DFT results

We ran r2SCAN on an antimony substitutional on tin in SnCo$_2$Mg (P4/mmm) (1 in 8) and found that its ΔE$_{sub}$ is -0.01 eV.
When an aluminum substitutional on boron in Pt$_3$B (P222$_1$) (1 in 8) is calculated with HSE06 (remark: doubtful: it includes the strain energy of another functional's geometry), the ΔE$_{sub}$ is -0.02 eV.
When a chlorine substitutional on tellurium (site 1 of 3) in Cd$_5$MgTe$_6$ (P$\bar{4}$m2) (1 in 12) is calculated with r²SCAN+D4, the ΔE$_{sub}$ is 0.51 eV.
When a bismuth substitutional on tin in tin(IV) sulfide (I$\bar{4}$2d) (1 in 10) is calculated with PBEsol+D3(BJ) (remark: doubtful: it includes the strain energy of another functional's geometry), the ΔE$_{sub}$ is 1.73 eV.
We ran HSE06 on a tin substitutional on gallium (next to 3 Cu and 3 Ni) in Ga$_2$CuNi$_3$Zr$_2$ (P3m1) (1 in 8) (remark: doubtful: it includes the strain energy of another functional's geometry) and found that its ΔE$_{sub}$ is 0.28 eV.
We ran HSE06 on a phosphorus substitutional on antimony in Ga$_4$N$_2$AsSb (P$\bar{4}$m2) (1 in 4) (remark: doubtful) and found that its ΔE$_{sub}$ is -1.44 eV.
When a tellurium substitutional on selenium (next to 1 Pt and 2 Ti) in PtTiS$_2$Se$_2$ (Pm) (1 in 8) is calculated with PET-MAD-S 1.6 (machine-learned potential) (remark: doubtful: it includes the strain energy of another functional's geometry), the ΔE$_{sub}$ is 0.33 eV.
When a silver substitutional on copper (4-fold site) in Cu$_5$MgO$_8$ (I$\bar{4}$m2) (1 in 10) is calculated with PBEsol (remark: not the ground state), the ΔE$_{sub}$ is 1.35 eV.
We ran HSE06 on a phosphorus substitutional on tellurium (site 2 of 5) in Cd$_2$Pb$_5$Se$_2$Te$_5$ (Cm) (1 in 15) (remark: doubtful: it includes the strain energy of another functional's geometry) and found that its ΔE$_{sub}$ is 1.67 eV.
We ran r²SCAN-L on a cesium substitutional on rubidium in rubidium metaphosphate (P2$_1$/c) (1 in 8) (remark: doubtful: it includes the strain energy of another functional's geometry) and found that its ΔE$_{sub}$ is 0.03 eV.
When a germanium substitutional on arsenic (site 2 of 2) in Ga$_6$P$_3$As$_2$Sb (Cm) (1 in 6) is calculated with HSE06, the ΔE$_{sub}$ is 1.53 eV.
When a zirconium substitutional on hafnium in AlCo$_2$Hf (Fm$\bar{3}$m) (1 in 8) is calculated with MACE-MPA-0 (machine-learned potential), the ΔE$_{sub}$ is 0.28 eV.
When Br substituting for B in AlB2-type HfB2 (P6/mmm) (1 in 16) is calculated with SevenNet-0 (machine-learned potential), the ΔE$_{sub}$ is 6.24 eV.
We ran r²SCAN+SOC on Ge substituting for In in PtIn2 (Fm-3m) (1 in 16) and found that its ΔE$_{sub}$ is 0.61 eV.
We ran r2SCAN on a chlorine substitutional on oxygen in IrCaSr$_3$O$_6$ (R$\bar{3}$c) (1 in 24) and found that its ΔE$_{sub}$ is 1.54 eV.
We ran PBEsol on an iridium substitutional on cobalt in Al$_3$CoTi$_4$ (Cm) (1 in 5) and found that its ΔE$_{sub}$ is -1.07 eV.